crystal; system; theory; result
ferroelectric SrBi2Ta2O9; point defect C(Sr); HSE; "distance from the C atom to its nearest neighbour, O (charge +2) 1.26 Å; displacement of the C atom from the lattice site (charge +2) 1.65 Å; distance from the C atom to its nearest neighbour, O (charge 0) 1.15 Å; displacement of the C atom from the lattice site (charge 0) 0.65 Å"
rhombohedral perovskite LaAlO3; point defect C(i); HSE; "distance from the C atom to its nearest neighbour, O (charge +4) 1.27 Å; distance from the C atom to its nearest neighbour, O (charge +2) 1.42 Å; distance from the C atom to its nearest neighbour, O (charge 0) 1.28 Å; distance from the C atom to its nearest neighbour, O (charge -1) 1.35 Å; distance from the C atom to its nearest neighbour, O (charge -2) 1.43 Å"